First-principles data

B solute at a symmetric Σ11 (332)/[1-10] tilt boundary in BCC W (boundary loaded with 1.06 solute atoms per nm²) was studied in GGA-PBEsol (remark: the same calculation in r2SCAN missed its lab check), where its E_seg at the most stable site (reference: most stable site in bulk W, negative = bound) equals -2.93 eV.